Calculated properties

When SrIr2P2 (I4/mmm) (-3% uniaxial strain along [110]) is calculated with optB88-vdW, the average DOS within approximately ±0.2 eV of the Fermi level is 0.401 states/eV per atom.
When BaCdPt (P4/nmm) (+2.4% biaxial strain in the (001) plane) is calculated with OFR2, the average DOS within approximately ±0.2 eV of the Fermi level is 0.271 states/eV per atom.
When monoclinic Ta2Hf5 (C2/m, monoclinic) (with the lattice vectors of Ta2Nb5) is calculated with mBEEF, the average DOS within approximately ±0.2 eV of the Fermi level is 1.144 states/eV per atom.
We ran DFT-r2SCAN on trigonal IrPt4Ag3 (P3m1, trigonal) (under biaxial strain of +1.5% in the (0001) plane) and found that its average DOS within approximately ±0.2 eV of the Fermi level is 0.954 states/eV per atom and its spin polarization near the Fermi level is -14.09 %.
We ran DFT-PBEsol on orthorhombic W3CrB4 (Imm2, orthorhombic) (+0.75% uniaxial strain parallel to [100]) and found that its average DOS within approximately ±0.2 eV of the Fermi level is 0.446 states/eV per atom, its strain energy is 0.730 meV/atom and its σ_uniaxial (tensile > 0) is 3.305 GPa.
We ran rVV10 on tetragonal Co2NiGa3 (P4/mmm, tetragonal) (under biaxial strain of -0.5% in the (001) plane) and found that its average DOS within approximately ±0.2 eV of the Fermi level is 0.490 states/eV per atom.
When monoclinic Sr3WSe6 (C2/m, monoclinic) is calculated with DFT-PBEsol, the average DOS within approximately ±0.2 eV of the Fermi level is 0.233 states/eV per atom.
When B2 WMo (Pm-3m) is calculated with DFT (LDA), the average DOS within approximately ±0.2 eV of the Fermi level is 0.521 states/eV per atom and the average v_F is 6.566 10⁵ m/s.
We ran DFT-PBEsol on orthorhombic CrPt (Pmma, orthorhombic) (with the lattice vectors of VPt) and found that its average DOS within approximately ±0.2 eV of the Fermi level is 1.027 states/eV per atom, its average v_F is 2.579 10⁵ m/s, its G_H is 122.8 GPa, its polycrystalline Young's modulus (Hill) is 311.3 GPa, its Hill-averaged Poisson ratio is 0.267 and its v_L (polycrystal) is 5.094 km s⁻¹.
We ran DFT-PBEsol on orthorhombic Cu2Au3Sn (Cmmm, orthorhombic) and found that its average DOS within approximately ±0.2 eV of the Fermi level is 0.292 states/eV per atom, its G_H is 23.19 GPa, its polycrystalline Young's modulus (Hill) is 65.94 GPa, its Hill-averaged Poisson ratio is 0.422, its v_L (polycrystal) is 3.452 km s⁻¹ and its polycrystalline shear wave velocity is 1.270 km s⁻¹.
When orthorhombic TaSi3C4 (Amm2, orthorhombic) (at a pressure of 12 GPa) is calculated with DFT-r2SCAN, the average DOS within approximately ±0.2 eV of the Fermi level is 0.234 states/eV per atom.
We ran DFT-r2SCAN on a sheet of VF3 and found that its average DOS within approximately ±0.2 eV of the Fermi level is 0.488 states/eV per atom and its spin polarization near the Fermi level is 100 %.
When Ru3CoNiSi5 (P4mm) (at 8 GPa) is calculated with DFT-HSE06, the average DOS within approximately ±0.2 eV of the Fermi level is 0.204 states/eV per atom.
When tetragonal NaMnAs (P4/nmm, tetragonal) (at a pressure of 4.5 GPa) is calculated with DFT (LDA), the average DOS within approximately ±0.2 eV of the Fermi level is 0.525 states/eV per atom, the spin polarization near the Fermi level is 10.90 % and the maximum local spin moment is 1.476 μB. Experimentally, NaMnAs (PbFCl type, P4/nmm) at ambient pressure has an ordered moment of 4.01 μB (for Mn, extrapolated to 0 K).
We ran DFT-r2SCAN on hexagonal Y2NbCu6 (P6/mmm, hexagonal) and found that its average DOS within approximately ±0.2 eV of the Fermi level is 0.633 states/eV per atom.
We ran DFT-PBEsol on orthorhombic Ta3W3Cr2 (Immm, orthorhombic) and found that its average DOS within approximately ±0.2 eV of the Fermi level is 0.546 states/eV per atom, its G_H is 109.6 GPa, its polycrystalline Young's modulus (Hill) is 288.3 GPa, its Hill-averaged Poisson ratio is 0.315, its v_L (polycrystal) is 5.003 km s⁻¹ and its polycrystalline shear wave velocity is 2.598 km s⁻¹.